- [AsO2(C2H3O2)(OH)]- in aqueous media, tetrahedral, singlet, ligand bound by 1 carboxyl O; ligand, in any protonation state: acetate: B3LYP-D4/C-PCM with 12 explicit outer waters (remark: a species may have a lower form) mean bond length from As to the ligand's carboxyl O 1.842 Å, mean bond length from As to oxo 1.661 Å, mean bond length from As to hydroxide 1.737 Å, number of hydrogen bonds donated to the outer waters 1, number of hydrogen bonds accepted from the outer waters 7
- dehydrated a-SiO2 surface carrying free OH groups (1.4 per nm²) alongside strained, exposed Si atoms, C atom (bonded to 3 H and C; one of 2 alike) of intact adsorbed AlMe2(OiPr), coverage 0.69 per nm²: PBEsol ΔSCF on r2SCAN+rVV10 geometries (remark: its lab check passed, but had no case like this; one small patch, and a learned potential made the glass; the surface is metastable, as it has a lower form; at best metastable, as a reacted form is lower) core-level C 1s binding energy (from the vacuum level of the adsorbate-free surface, calibrated to one measured line) 290.85 eV
- Ruddlesden-Popper phase Ca3Hf2O7, stress-free, space group Cmc21, the ideal Ruddlesden-Popper cell's axes a ≤ b: PBEsol lattice constant a 4.002 Å, lattice constant b 4.002 Å, lattice constant c 19.688 Å, volume per formula unit 157.63 Å³
- aqueous half-reaction [RuF(OH)4(H2O)]⁻ + H⁺ + e⁻ ⇌ [RuF(OH)3(H2O)2]⁻: ωB97M-V/SMD//B3LYP-D4 with 12 explicit outer waters (remark: the method's mean absolute error on like measurements is 0.19 V; a structure keeps a stray imaginary mode) standard reduction potential vs SHE 0.81 V
- Ti(HCl)(NH)Cl/TiN(100) with mixed N/Ti termination: rev-vdW-DF2 shortest bond from adsorbate Ti to surface N 1.94 Å, shortest bond from adsorbate Ti to surface Ti 2.83 Å, shortest bond from adsorbate Cl to surface Ti 2.71 Å, shortest bond from adsorbate N to surface Ti 2.08 Å, longest Ti-Cl bond length within the adsorbate 2.69 Å, Cl-H bond length within the adsorbate 1.34 Å
- monoclinic HfO2 in #14, substitutional Cr on the Hf site, charge -1, spin 3/2, about C1 symmetry, nucleus: Hf with 7 O at 2.04 to 2.27 Å, 3.29 Å from the atom with the most spin: r2SCAN on HSE06 geometries (remark: hardly checked against measurements for such a metal; the isotropic part lacks core polarization) isotropic ¹⁷⁷Hf hyperfine coupling a 4.03 MHz, axial ¹⁷⁷Hf hyperfine coupling b (A∥ = a + 2b) 0.20 MHz
- bare Ir(111), C atom (in C9H15Pt; bonded to 3 H and Pt; C-Pt 2.04 Å; one of 2 alike) of the adsorbed product of the step Pt(MeCp)Me3 → C9H15Pt* + H* (Pt(MeCp)Me3 dissociates at a C-H bond of the ring's methyl), coverage 0.98 per nm²: r2SCAN+rVV10 (remark: the product may have lower forms) bond length C-H 1.09 Å, height above the adsorbate-free surface's top heavy atom 5.8 Å
- amorphous oxide with a metal composition of In:Ga:Zn = 2:3:1, O atom (bonded to 2 In and 1 Ga; to 3 In and 1 Zn without the defect; 2.13 Å from the defect) at an O vacancy (charge +2; the missing O was bonded to 2 In, 1 Ga and 1 Zn; nearest metals Ga at 1.7 Å, Zn at 2.1 Å, In at 2.4 Å, In at 2.5 Å and In at 3.5 Å): r2SCAN (remark: not checked against measurements; a learned potential made the glass; includes a lasting rearrangement of the glass; without the cell's charged background, about 0.2 eV higher per unit of positive charge; with the core hole its sign may differ) initial-state O 1s binding-energy shift (relative to its element's mean in the defect-free film) 0.35 eV, initial-state O 1s binding-energy shift (relative to the same atom without the defect) 0.56 eV